DFT results

At the DFT-PBEsol level, NaSr3PbB3N6 (R-3m, #166) shows an electron effective mass of 0.60 m_0.
According to HSEsol, double half-Heusler Ti2Ni2InSb has an electron effective mass of 0.50 m_0.
At the r2SCAN+rVV10 level, Sr2AlBiO6 (I4/m, #87) shows an electron effective mass of 0.38 m_0.
At the DFT (r2SCAN) level, Cd8TeSe4S3 (P3m1, #156) shows an electron effective mass of 0.11 m_0.